Computed values

1. hydroxylated m-HfO2(-111) (2.3 terminal OH/nm², 2.3 bridging OH/nm²), reaction O-H* + Ru(EtCp)2 → O-Ru(EtCp)* + EtCpH (Ru(EtCp)2 = bis(ethylcyclopentadienyl)ruthenium), A = 1.31 nm², P = 10 Pa: transition-state theory on rev-vdW-DF2//r2SCAN+rVV10 (remark: this method missed its lab check on sticking probabilities) Arrhenius activation energy referenced to the adsorbed state at 250 °C 1.84 eV, log10 of the first-order rate constant for reaction of the adsorbed species, in s⁻¹, at 250 °C -5.0, log10 of the backward rate constant (s⁻¹) at 250 °C 8.5, log10 of the reaction probability at 250 °C -15.7
2. (110) face of tungsten with a half monolayer of atomic oxygen adsorbed in threefold hollow positions (2×1 periodicity), reaction MoO2Cl2 → MoO2Cl* + Cl*, A = 1.13 nm², P = 10 Pa: transition-state theory on rev-vdW-DF2//r2SCAN+rVV10 (remark: this method missed its lab check on sticking probabilities; a bond of the adsorbed molecule is much longer than in the gas; a lower path may exist; a structure isn't fully relaxed; other bonds change too) Arrhenius activation energy referenced to the adsorbed state at 250 °C 0.32 eV, log10 of the first-order rate constant for reaction of the adsorbed species, in s⁻¹, at 250 °C 10.3, log10 of forward reaction events per site per second at 250 °C, disregarding the reverse reaction 4.2
3. bare TiN(100), reaction Mn(EtCp)2 → C14H17Mn* + H* (by C-H scission, on the surface's metal atoms; Mn(EtCp)2 = bis(ethylcyclopentadienyl)manganese), 1.16 nm² cell: rev-vdW-DF2//r2SCAN+rVV10 (remark: r2SCAN+rVV10 missed its lab check on barriers; crowded by its periodic images; the adsorbed molecule has a nearly broken bond) ETS − EIS, with the adsorbed state as initial state (IS) -0.27 eV
4. amorphous SiO2 with 4.1 OH/nm², reaction C10H23Si* + H2 → C10H24Si + H* at a full inhibitor layer of (dimethylamino)dimethyl(octyl)silane (bound by SiMe2(nOct)(NMe2) + H* → SiC10H23* + C2H7N; 2.8 per nm²), 1.45 nm² surface unit cell: rev-vdW-DF2//r2SCAN+rVV10 (remark: r2SCAN+rVV10 missed its lab check on layers' densities and losses; one patch of a glass that a learned potential made; the reference surface relaxed to a lower form; the slab has a lower form) final-state energy with products adsorbed, relative to reactants at infinite separation 0.89 eV, reaction energy from the separated reactants to the separated products 1.89 eV, desorption energy E_des of the gas-phase product 1.01 eV